Calculated properties

| formula | system | theory | remark | energy change on moving the solute from a substitutional site in bulk Cu to the most stable segregation site [eV] |
|---|---|---|---|---|
| In at the Σ17 (410)[001] symmetric tilt grain boundary in fcc Cu | one solute atom per 0.79 nm² | RPBE | the same calculation in r2SCAN missed its lab check | -0.96 |